GaInSSe (R3m), nanosheet, 1 layer by PBE+D3(BJ) → EA 4.51 eV
Al₂In₃P₄Sb (Cm), (010) surface plane, 6.2 Å film by HSE06@PBE → theoretical minimum direct band gap 1.289 eV